Simulation summary

DFT (PBE) predicts that LaYAlGaO6 (R3) (-1.5% biaxial strain in the (0001) plane) has an a-axis lattice constant of 5.375 Å, a c-axis lattice parameter of 13.35 Å, a ρ of 6.273 g/cm³, an average nearest-neighbor distance ⟨dNN⟩ of 1.995 Å, a smallest first-neighbour distance of lanthanum of 2.371 Å and a longest La bond length in the first coordination shell of 2.371 Å.